First-principles data

| formula | system | functional | remark | result |
|---|---|---|---|---|
| gas-phase reaction Al(OEt)3 + H2O → Al(OH)(OEt)2 + EtOH | - | ωB97M(2)//PBE0-D3(BJ) | not checked against measurements; the saddle lies below the separated products; the reactants first form a complex; the barrier from the reactants' complex may be much higher | Δ‡H (one step, 298 K, from separated reactants) -60.6 kJ mol⁻¹ |
| gas-phase reaction HfCp2Cl2 + B(OH)(OSiH3)2 → Hf(OB(OSiH3)2)CpCl2 + CpH | second reactant: a molecular model of boron's hydroxyl; surface modeled: silica | r²SCAN-D4//ωB97X-D3(BJ) | not checked against measurements; part of the path wasn't followed, so the barrier may be higher | enthalpy barrier at 298 K with respect to the free reactants on the singlet potential energy surface 52.8 kJ mol⁻¹ |
| gas-phase reaction W(OiPr)6 + H2O → W(OH)(OiPr)5 + iPrOH | - | ωB97M(2)//PBE0-D3(BJ) | not checked against measurements; the barrier from the reactants' complex may be much higher | Δ‡H (one step, 298 K, from separated reactants) 85.6 kJ mol⁻¹ |
| the gas-phase reaction MoOF4 + Si(CH3)(OSiH3)3 → Mo(OSi(OSiH3)3)(CH3)F4 | second reactant: a molecular model of a methyl; surface modeled: a low-k organosilicate | r²SCAN-D4//ωB97X-D3(BJ) | not checked against measurements | enthalpy barrier at 298 K with respect to the free reactants on the singlet potential energy surface 187.4 kJ mol⁻¹ |
| the gas-phase reaction In(NEt2) → InH + EtN=CHMe | - | ωB97M(2)//PBE0-D3(BJ) | not checked against measurements; the saddle lies below the separated products | enthalpy of activation, ΔH‡, at T = 298 K for one step 122.1 kJ mol⁻¹ |
| oxidative addition Mo(CO)5(g) + SiH2Cl2(g) → Mo(SiH2Cl)Cl(CO)5(g) | - | ωB97M-V//ωB97X-D3(BJ) | this method missed its lab check on activation energies | enthalpy barrier at 298 K with respect to the free reactants on the singlet potential energy surface 8.6 kJ mol⁻¹ |
| the gas-phase reaction ZrI4 + H2O → ZrI3(OH) + HI | - | r²SCAN-D4//PBE0-D3(BJ) | not checked against measurements; the barrier from the reactants' complex may be much higher | Δ‡H (one step, 298 K, from separated reactants) 15.6 kJ mol⁻¹ |
| gas-phase conversion of TaF5 to TaClF4 via protonolysis by HCl with release of HF | - | CCSD(T)//ωB97X-D3(BJ) | the same calculation in ωB97M-V missed its lab check on activation energies; the saddle lies below the separated products; its basis overbinds saddles with such heavy atoms, so the barrier is probably too low | enthalpy barrier at 298 K with respect to the free reactants on the singlet potential energy surface 18.4 kJ mol⁻¹ |
| gas-phase reaction Ga(acac)3 + H2O → Ga(OH)(acac)2 + Hacac | acac: acetylacetonato | ωB97M(2)//PBE0-D3(BJ) | not checked against measurements; a lower saddle may have been missed; the barrier from the reactants' complex may be much higher | Δ‡H (one step, 298 K, from separated reactants) 83.4 kJ mol⁻¹ |
| gas-phase reaction GaCl2(O2CH) → GaHCl2 + CO2 | - | ωB97M(2)//PBE0-D3(BJ) | not checked against measurements | enthalpy of activation, ΔH‡, at T = 298 K for one step 165.7 kJ mol⁻¹ |
| the gas-phase reaction AsH2(tBu) → AsH + isobutane | - | CCSD(T)//PBE0-D3(BJ) | not checked against measurements; the products need a change of spin | enthalpy of activation, ΔH‡, at T = 298 K for one step 201.8 kJ mol⁻¹ |
| the gas-phase reaction HfCp2Cl2 + Si(OH)(NH2)3 → Hf(OSi(NH2)3)CpCl2 + CpH | second reactant: a molecular model of a silanol on nitride; surface modeled: silicon nitride | PBE0-D3(BJ)//ωB97X-D3(BJ) | not checked against measurements; another of the model's groups binds in the highest saddle, which may lie too low | enthalpy barrier at 298 K with respect to the free reactants on the singlet potential energy surface 26.2 kJ mol⁻¹ |
| gas-phase reaction MoOCl3 + H2 → Mo(O)HCl2 + HCl | - | CCSD(T)//PBE0-D3(BJ) | not checked against measurements | Δ‡H (one step, 298 K, from separated reactants) 97.5 kJ mol⁻¹ |
| the gas-phase reaction MoOCl4 + Si(NH2)(OSiH3)3 → Mo(OSi(OSiH3)3)(NH2)Cl4 | second reactant: a molecular model of an amino group on oxide; surface modeled: silicon oxynitride | PW6B95-D3(BJ)//ωB97X-D3(BJ) (ωB97X-V for some structures) | not checked against measurements | enthalpy barrier at 298 K with respect to the free reactants on the singlet potential energy surface 65.0 kJ mol⁻¹ |
| gas-phase protolysis MoH2Cp2 + HI → MoH2CpI + CpH | - | PW6B95-D3(BJ)//ωB97X-D3(BJ) | the same calculation in ωB97M-V missed its lab check on activation energies; the saddle lies below the separated products | enthalpy barrier at 298 K with respect to the free reactants on the singlet potential energy surface 82.4 kJ mol⁻¹ |
| gas-phase reaction Hf(N(CH3)2)4 + Si(NH2)4 → Hf(NHSi(NH2)3)(N(CH3)2)3 + HN(CH3)2 | second reactant: a molecular model of an amino group; surface modeled: silicon nitride | r²SCAN-D4//ωB97X-D3(BJ) | not checked against measurements; another of the model's groups binds in the highest saddle, which may lie too low | enthalpy barrier at 298 K with respect to the free reactants on the singlet potential energy surface -33.2 kJ mol⁻¹ |
| gas-phase reaction Al(N(CH3)2)2(MeCp) → AlH(N(CH3)2)2 + cyclo[C(CH2)CHCHCHCH] | - | PBE0-D3(BJ) | the same calculation in ωB97M-V missed its lab check on main-group barriers; a bond opens before this saddle, over an unknown barrier | ΔH‡ at 298 K for one step 201.8 kJ mol⁻¹; activation entropy of an individual reaction step at 298 K and 1 bar -1 J/(mol K) |
| gas-phase reaction BiH2(vinyl) → BiH3 + C2H2 | - | ωB97M(2)//ωB97M-V | not checked against measurements; a lower saddle may have been missed | enthalpy of activation, ΔH‡, at T = 298 K for one step 288.1 kJ mol⁻¹ |
| gas-phase reaction GeMe3(iBu) → GeHMe3 + Me2C=CH2 | - | CCSD(T)//PBE0-D3(BJ) | not checked against measurements | enthalpy of activation, ΔH‡, at T = 298 K for one step 361.1 kJ mol⁻¹ |
| the gas-phase ligand exchange MoOCl4 + SiH(CH3)3 → MoH(O)Cl3 + SiCl(CH3)3 | - | PBE0-D3(BJ)//ωB97X-D3(BJ) | not checked against measurements | enthalpy barrier at 298 K with respect to the free reactants on the singlet potential energy surface 40.4 kJ mol⁻¹ |
| the gas-phase reaction SiCl(CH3)3 + B(OH)(OSiH3)2 → Si(CH3)3(OB(OSiH3)2) + HCl | second reactant: a molecular model of boron's hydroxyl; surface modeled: silica | r²SCAN-D4//ωB97X-D3(BJ) | not checked against measurements | enthalpy barrier at 298 K with respect to the free reactants on the singlet potential energy surface 119.1 kJ mol⁻¹ |
| gas-phase reaction WO2Cl2 + NH3 → WO2Cl(NH2) + HCl | - | PBE0-D3(BJ) | not checked against measurements; the barrier from the reactants' complex may be much higher | Δ‡H (one step, 298 K, from separated reactants) 52.0 kJ mol⁻¹; activation entropy at 298 K and 1 bar for a single step, relative to separated reactants -141 J/(mol K) |
| gas-phase reaction Ta(NtBu)(NEt2)3 → Ta(NtBu)(NHEt)(NEt2)2 + C2H4 | - | ωB97M-V//PBE0-D3(BJ) | not checked against measurements | enthalpy of activation, ΔH‡, at T = 298 K for one step 277.7 kJ mol⁻¹; ΔG‡ (298 K, 1 bar), one step 278 kJ mol⁻¹; ΔG‡ (500 K, 1 bar), one step 278 kJ mol⁻¹; ΔG‡ (700 K, 1 bar), one step 278 kJ mol⁻¹ |
| gas-phase reaction Mo(NtBu)2(NMe2)2 + H2O → Mo(NtBu)2(NMe2)(OH) + HNMe2 | - | r²SCAN-D4//PBE0-D3(BJ) | not checked against measurements; the barrier from the reactants' complex may be much higher | Δ‡H (one step, 298 K, from separated reactants) 3.0 kJ mol⁻¹ |